Simulation summary

TiMgF₆ (C2/m, no. 12) by DFT-r2SCAN (remark: doubtful) => electron effective mass m* 6.34 mₑ
Al₂Au₂SeS₃ (C2, no. 5) by DFT-HSE06 (remark: without LO-TO splitting) => top zone-centre optical mode 436 cm^-1